formula  case  functional  remark  substitution energy E$_{sub}$ (Pt on the Si site, elemental solid reference states) [eV]
NiSi(010) slab with one Pt atom substituted at the Si site 5.0 Å below its Ni/Si-terminated surface  lattice constants ordered b < a < c  RPBE on rescaled rev-vdW-DF2 geometries  the same calculation in rev-vdW-DF2 missed its lab check on pure metals  1.38